DFT results

cubic SrTiO3 (space group Pm-3m), Fe on Sr's site / DD-RSH-CAM / distance between Fe and its nearest neighbor O in the -2 charge state: 2.05 Å / off-center displacement of Fe (charge state -2): 1.03 Å
rhombohedral TiBaO3 (space group R3m, #160), point defect Fe_Ba / DD-RSH-CAM / distance between Fe and its nearest neighbor O in the -2 charge state: 2.05 Å / off-center displacement of Fe (charge state -2): 1.15 Å